First-principles data

compound & space group & method & computed band gap [eV] \\
\hline
rhombohedral La2LuAlO6 & R-3, #148 & DFT-HSE06 & 6.17 \\